DFT results

monoclinic ZrO2 [P21/c], Cl on O's site next to La on Zr's site, charge +1, spin 1/2, on the O site with 3 Zr at a mean 2.09 Å, about C1 symmetry, nucleus: Zr with 6 O at 2.03 to 2.32 Å and 1 Cl at 2.49 Å, 2.32 Å from the atom with the most spin
functional: PBEsol on HSE06 geometries
remark: this charge is never the stable one; the isotropic part lacks core polarization
⁹¹Zr dipolar hyperfine term T (A∥ = a_iso + 2T): -0.46 MHz